Compound, Symmetry, Case, Functional, Remark, Result
clean In₂O₃(111) slab with the bixbyite structure, -, "reaction InCl3(N2H4)* + N2H4(g) → InCl3(N2H4)2* at a top In atom (originally bonded to 5 O), 1.78 nm² supercell", r2SCAN+rVV10, not checked against measurements; a state may be metastable, energy of reaction for ligand uptake -1.68 eV
amorphous Ga-Zn mixed oxide with a molar Ga-to-Zn ratio of 5:1, -, "Ga atom (bonded to 4 O; 2.85 Å from the defect) at interstitial H (charge -1; as H on metal; nearest metals Ga at 1.5 Å, Ga at 2.5 Å, Ga at 2.8 Å, Ga at 2.9 Å and Ga at 2.9 Å)", r²SCAN, "not checked against measurements; a learned potential made the glass; usually not the lowest form at this charge; includes a lasting rearrangement of the glass; without the cell's charged background, about 0.2 eV higher per unit of positive charge; with the core hole its sign may differ", initial-state chemical shift of the Ga 1s binding energy from its mean in the defect-free film -0.30 eV; initial-state ΔBE(Ga 1s) vs. the same atom without the defect 0.00 eV
adsorbate-free Ta (110) facet, -, "C atom (bonded to 3 H and C; one of 2 alike) of intact adsorbed acetylacetone (enol), θ = 0.81 nm⁻²", PBEsol ΔSCF on r2SCAN+rVV10 geometries, "its lab check passed, but had no case like this", C 1s core-level binding energy relative to E_F (calibrated against one experimental peak) 284.99 eV
Cl at the Σ17 (530)[001] symmetric tilt boundary in bcc W, -, "solute at the most compressed W site of the GB, 1 atom per 0.88 nm²", r²SCAN, this method missed its lab check, segregation energy ΔE_seg from a bulk W substitutional site (negative if bound) -1.67 eV
amorphous In-Ga mixed oxide with a molar In-to-Ga ratio of 2:1, -, "O atom (bonded to 3 In and 1 Ga at 1.92 to 2.46 Å), undefected host, quenched structure no. 4", HSE06 on r2SCAN geometries, such values missed their lab check; a learned potential made the glass, ¹⁷O quadrupole coupling constant (C_Q) -2.10 MHz
hydroxylated α-Al₂O₃(0001) (15.3 bridging OH/nm²), -, "ordered monolayer of the silanetriol C6H3F5O3Si (O-H* + R-Si(OH)3 → O-Si(OH)2R* + H2O, R = pentafluorophenyl), 2.56 × 10¹⁴ molecules/cm², 1 per cell", rev-vdW-DF2, this kind of calculation missed its lab check; such tilts were far too large; the silanes aren't cross-linked, chain tilt angle from the surface normal 50 deg
gas-phase VCl₄···Al(C₂H₅)₃ adduct formed prior to ligand exchange to V(C₂H₅)Cl₃ and Al(C₂H₅)₂Cl, -, S = 1/2, ωB97X-D3(BJ), -, "S_rel (298 K, 1 bar, separated reactants as zero) -166.2 J/(mol K); Hirshfeld partial charge summed over the first reactant's atoms 0.24 e; net spin population on the first reactant fragment 1.00"
the gas-phase protolysis Rh(C2H4)2(acac) + HBr → Rh(C2H4)2Br + Hacac, -, "Hacac: acetylacetone (enol), acac: acetylacetonate", PBE0-D3(BJ)//ωB97X-D3(BJ), the same calculation in ωB97M-V missed its lab check on transition metals' reaction enthalpies, 298 K reaction enthalpy 26.8 kJ/mol
the reaction Al(CH3)2Cl* → Al(CH3)2* + Cl* on Al-terminated Al3Ti(110) precovered with 8.6 Br per nm², -, 1.4 nm² cell, optB88-vdW//rev-vdW-DF2, "the same calculation in rev-vdW-DF2 missed its lab check on clean surfaces' barriers; the layer has a lower arrangement that the search missed; the surface itself rearranges; counts from the reactant's rearranged layer; the top may be too high, as its layer is in a higher form than the reactant's; may include a further rebuilding of the surface", "apparent activation barrier, referenced to the gas-phase reactant 1.03 eV"
B1-phase ZnO with Li occupying 25% and Y occupying 25% of cation sites, -, "relaxed lattice parameters and positions (zero stress), one Zn₂₄Li₁₂Y₁₂O₄₈ SQS, no configurational averaging", GGA-PBEsol, not checked against measurements, a-axis lattice constant 4.421 Å
MgO, -, "titanium incorporated on the magnesium sublattice neighboring an oxygen-site vacancy, charge +1, spin 1/2, about C2v symmetry, nucleus: Mg with 5 O at 2.06 to 2.10 Å, 4.23 Å from the atom with the most spin", HSE, -, magnesium-25 quadrupole coupling constant eQV_zz/h 3.49 MHz; quadrupolar asymmetry parameter η_Q 0.08; local spin population from Voronoi analysis -0.017 electrons; s contribution to the site's PAW-sphere spin magnetisation -0.001 electrons; net p-electron spin within the atom's projector augmented-wave sphere -0.001 electrons
hydrolysis of the Si–Ge bond in the SiGe cluster model SiF₃-Ge(SiH₃)₃ by H2O in aqueous solution, -, "3 additional explicit water molecules, pure water, associative mechanism", ωB97M-V/SMD//B3LYP-D4, this method missed its lab check; ωB97M-V's barriers for Ge and SiGe are far above those from measured etch rates, "effective activation Gibbs energy at 25 °C (maximum rise above the lowest preceding minimum, reactants included) 54.5 kJ/mol; log₁₀(k_TST/s⁻¹) per bond (pure H₂O, 25 °C) 3.3"
first intermediate of the wet-etch step in which aqueous HF₂⁻ breaks the Si-Si bond of SiF₃-SiH(SiH₃)₂ (cluster model of silicon), -, "3 further explicit waters, etchant at 1 mol/L, associative path; at this point: adduct", ωB97M-V/SMD//B3LYP-D4, -, Si(central)–Si(leaving) Wiberg index 0.87; central Si atomic charge (IAO) 1.72 e; partial charge on the leaving silicon from intrinsic atomic orbital analysis -0.10 e
the gas-phase ligand exchange Cu(acac)2 + Al(CH3)3 → Cu(acac)(CH3) + Al(acac)(CH3)2, -, acac: acetylacetonate, ωB97X-D3(BJ), -, "new Cu–C bond length in the first product 1.92 Å; Mayer bond order (MBO) of the newly formed Cu–C bond in the first product 1.05; Hirshfeld charge q(Cu) in the first product 0.59 e; new Al–O bond length in the second product 1.85 Å; Al-O Mayer BO (bond formed, product 2) 1.34; q_Hirshfeld(Al) in product 2 0.50 e"
a-In–Ga–Zn–O with cation ratio In:Ga:Zn = 3:1:1, -, "In atom (bonded to 6 O; 3.95 Å from the defect) at an O vacancy with one H 2.7 Å away (charge -1; as H on metal; the missing O was bonded to 2 In and 1 Ga; the metals nearest to the vacant site are In at 1.5 Å, Ga at 1.7 Å, In at 2.9 Å, Zn at 3.2 Å and In at 3.3 Å)", HSE06 on r2SCAN geometries, "such values missed their lab check, which had only other elements; a learned potential made the glass; metals trap two of the electrons, and in HSE06 such forms are almost never as stable as charge +1; includes a lasting rearrangement of the glass", nuclear quadrupole interaction constant C_Q(¹¹⁵In) 155 MHz
monoclinic ZrO₂, "P2₁/c, no. 14", "gold incorporated on the zirconium sublattice, total magnetization (μB): 1 for q = +2, 0 for q = +1, metastable minimum for q = +1", r2SCAN + one-dimensional multiphonon theory with HSE06 coupling, "one charge would lose its carrier to a band; the host also self-traps holes; from an extrapolated curve; such values missed their lab check badly, and real capture can be far faster", "hole capture cross-section σ_p at 300 K via direct multiphonon emission, defect charge q = +1 before capture 6.9e-24 cm²"
amorphous InGaZnO₄ with a surface OH density of 6.9 nm⁻², -, "band of the bend of OH bonded to Ga and In (the lower in wavenumber of 2 such; one mode per cell) at the reacting site after the step O-H* + TiCl4 → O-TiCl3* + HCl, 1.2 nm² surface cell", rev-vdW-DF2, "not checked against measurements; one small patch, and a learned potential made the glass; the product may have lower forms", surface-normal component of the infrared intensity per cell 3.4 km/mol
HCOO adsorbed on Rh(211) precovered with 1.7 (Cp) per nm², -, 1.78 nm² cell, optB88-vdW//rev-vdW-DF2, the same calculation in rev-vdW-DF2 missed its lab check on clean surfaces; the search may have missed a lower arrangement of the layer; the clean surface's cell may differ in width, adsorption energy penalty vs. the clean surface (positive = weaker binding) -0.08 eV
AlN, -, "zinc incorporated on the aluminum sublattice, charge +1, spin 1, about Cs symmetry, nucleus: Al with 4 N at 1.87 to 1.90 Å, 1.9 Å from the atom with the most spin, mean of 2 alike", DD-PBE0 on HSE06 geometries, -, ²⁷Al nuclear quadrupole coupling constant (NQCC) 3.91 MHz; local spin population from Voronoi analysis -0.002 electrons
isolated slab with 6 metal-atom layers built from bulk P21/c Hf₀.₅Zr₀.₅O₂ in the (001) orientation, -, "alternating Hf/Zr layers, coverage of 3 H₂O per 27 Å² surface cell on each side", r2SCAN+rVV10, not checked against measurements; some molecules are loosely bound and turn easily; sensitive to the arrangement of H; the k-mesh can miss a band edge, ionisation energy on the higher-vacuum-level side 7.18 eV; electron affinity (EA) at the higher-vacuum-level face 2.75 eV; χ (surface with lower E_vac) 1.60 eV
Mg impurity in the Σ7 (0001) twist GB of hcp Ru, -, "solute on the Ru site 1.1 Å away from the interface plane, boundary area of 1.33 nm² per solute atom", r²SCAN, this method missed its lab check, segregation energy ΔE_seg from a bulk Ru substitutional site (negative if bound) -0.62 eV
amorphous In-Zn mixed oxide with a molar In-to-Zn ratio of 1:3, -, "O atom (of a hydroxyl; neighbours Zn at 2.04 Å (which has 4 O), Zn at 2.07 Å (4 O), In at 2.31 Å (6 O); H at 1.005 Å; 1.01 Å from the defect) at interstitial H (charge +1; as a hydroxyl; nearest metals Zn at 2.2 Å, Zn at 2.5 Å, In at 2.7 Å, In at 2.8 Å and Zn at 2.8 Å), 1 eV broadening, energies calibrated against the measured ZnO peak", r2SCAN with half a core hole, such values missed their lab check; a learned potential made the glass, "E_onset (O K-edge, σ = 0.25 Mb) 533.07 eV; center of mass of the O K-edge XAS spectrum between 528 and 548 eV 539.89 eV; photon energy at the only peak of the oxygen K-edge X-ray absorption spectrum 540.6 eV"
the reactant complex of the gas-phase protolysis Al(CH3CH(CH3)O)(CH3)2 + CH3C(O)OH → Al(CH3C(O)O)(CH3)2 + CH3CH(CH3)OH, -, singlet, ωB97M-V//ωB97X-D3(BJ), not checked against measurements, relative enthalpy at 298 K (vs. separated reactants) -52.7 kJ/mol
Ga DB backed by three N atoms near the interface of SiO₂ with the polar faces of GaN, -, "0.7 Å into the GaN from interface 1, the Ga face, (0001), of GaN against SiO2, total charge 0, reaction: Ga• + HCl → Ga-Cl + H", HSE, "one path at one site in one model; the released atom ends up bonded, not free; an end point may not be fully relaxed; the path dips below its start; not checked against measurements", E_IS relative to neutral DB + HCl(g) 0.79 eV
β-Si₃N₄, "P6₃/m, no. 176", "silver incorporated on the silicon sublattice, charge +1, spin 2, about Cs symmetry, nucleus: Si with 4 N at 1.71 to 1.76 Å, 1.76 Å from the atom with the most spin, the higher in axial coupling's size of 2 such", PBEsol on HSE06 geometries, the ground state is unsure, local spin population from Voronoi analysis 0.011 electrons
silicon-rich hydrogenated amorphous silicon nitride (SiN:H) with 13% H (modelled as Si52N56H16), -, "reaction Si-Si + H2 → Si-H + H-Si of one molecule with one Si-Si bond, lowest found in a search over such bonds", r2SCAN on r2SCAN+rVV10 geometries, "barely checked against measurements; the glass is a bond-switching model; probably about 0.2 eV too low, to judge by coupled cluster on molecules", E_TS (vs. free gas + empty glass) 1.44 eV
"monolayer NbOFCl (NbOI₂ type, ordered Cl/F bridges, metals paired across the chlorine bridges)", -, "in a form with the metals paired across the other halogen, from a polar start, on its own relaxed lattice", LDA, not checked against measurements; it has no polar well, energy difference ΔE (this structure minus the polar one) 554.40 meV per 8-atom cell
amorphous In-Ga-Zn oxide (In:Ga:Zn = 1:2:1), -, "Ga atom (bonded to 4 O at 1.82 to 1.87 Å), defect-free, quenched sample 5", r²SCAN, such values missed their lab check; a learned potential made the glass, ⁷¹Ga quadrupolar coupling constant C_Q 17.0 MHz; η_Q 0.34
[Te(H₂PO₄)(OH)₃(H₂O)] dissolved in water, -, "square pyramidal, singlet, ligand bound by 1 phosphoryl O, protonated at phosphoryl O ×2; ligand, in any protonation state: phosphate", B3LYP-D4/C-PCM with 12 explicit outer waters, -, "average distance from tellurium to the bound phosphoryl oxygen 2.250 Å; mean Te–O(hydroxido) bond length 1.990 Å; average tellurium–water bond length 2.613 Å; hydrogen-bond number N_HB (donor: solute, acceptor: outer waters) 5; n_HB accepted from outer-shell waters 5"
reaction Cu(P(CH3)3)(Cp)* → Cu(cyclo[CCHCHCHCH])(P(CH3)3)* + H* on Al-terminated θ-CuAl2(001) precovered with 6.6 CH3 per nm², -, supercell area of 1.83 nm², RPBE//rev-vdW-DF2, "the surface itself rearranges; the layer rearranges into a higher form than its reference, and a lower one may exist; the reactant is unbound in this method, so this means little", barrier height from the adsorbed reactant to the transition state 2.67 eV
CHC(a) → C2(a) + H(a) on Ti₅Si₃(0001)-Si/Ti, -, -, rev-vdW-DF2, the program warned about an electronic state, "d_TS(C-H), breaking bond 1.48 Å; modulus of the imaginary harmonic frequency of the transition structure on a rigid slab 829 1/cm; total net Bader charge of the adsorbed species in the TS geometry -2.12 e; change in forward activation energy on including zero-point energy -0.15 eV"
"Ge–O bond scission in Ge(OH)₃-OGe(OH)₃, a molecular model of GeO₂, via acidic hydrolysis with H₃O⁺ in water", -, "4 added explicit waters, c(etchant) = 1 mol/L, associative path instead of the lowest path located", ωB97M-V/C-PCM//B3LYP-D4, "this method missed its lab check; probably too high, as the hydronium must stay beside the bond", "effective activation Gibbs energy at 25 °C (maximum rise above the lowest preceding minimum, reactants included) 55.2 kJ/mol"